HSE06 predicts that NdO₉P₃ [C222₁, no. 20] (remark: 4f levels left out) has a computed least direct gap of 7.51 eV. r2SCAN+rVV10 gives NaGa2PSe2 [I-4m2] an energy of formation of -0.79 eV/atom. HSE06 predicts that Ba₂O₆SrTe [C2/m, no. 12] has a computed least direct gap of 5.35 eV and a computed band gap with spin-orbit coupling of 5.28 eV. r2SCAN predicts that CuGe₁₅Se₈Te₈ [P1, no. 1] has a net moment of 0.00 μB/atom. r2SCAN predicts that O₁₉Sc₂Zr₈ [P-4m2, no. 115] has a net moment of 0.00 μB/atom. r2SCAN gives a Ba₇LiO₃₂W₈(112) slab [I-4, no. 82] a surface energy of 0.50 J/m2. RPA on RPBE's orbitals, for r2SCAN's lowest face gives PoSr [Fm-3m, no. 225] a surface energy by the RPA of 0.39 J/m². r2SCAN gives Y3NiTe [C2/m] an energy of formation of -0.77 eV/atom.